Simulation summary

Ra2AuP in Fm-3m by r2SCAN+rVV10 => enthalpy of formation -0.94 eV per atom
ordered Ba3Sr1.5Ca0.5Ge2N6 in P1 by hybrid DFT (HSE06) => enthalpy of formation -0.63 eV per atom
Sn2SiS4 in Pnma by DFT (r2SCAN) => enthalpy of formation -0.57 eV per atom
monoclinic zirconia by r2SCAN+rVV10 => enthalpy of formation -3.80 eV per atom; vs observed: formation enthalpy -258.5 kcal/mol (monoclinic, 298 K)
ZnGaON in Pmc21 by DFT (r2SCAN) => enthalpy of formation -1.11 eV per atom
HgZn2Al2 in Immm by optB86b-vdW => enthalpy of formation 0.08 eV per atom
Ba2Y2Sc2HfRu2As2O8 in I4/mmm by DFT (LDA) => enthalpy of formation -2.92 eV per atom
LiMoOCl2F3 in P-1 by r2SCAN+rVV10 => enthalpy of formation -2.28 eV per atom